First-principles data

amorphous InGaZnO₄ (a-InGaZnO₄), Ga atom (bonded to 4 O; 2.81 Å from the defect) at interstitial H (charge -1; as a hydroxyl; nearest metals Zn at 2.6 Å, Ga at 2.7 Å, In at 2.7 Å, Zn at 2.8 Å and Ga at 2.8 Å)
functional: HSE06 on r²SCAN geometries
remark: such values missed their lab check; a learned potential made the glass; metals trap two of the electrons, and in HSE06 such forms are almost never as stable as charge +1
⁷¹Ga C_Q: 17.8 MHz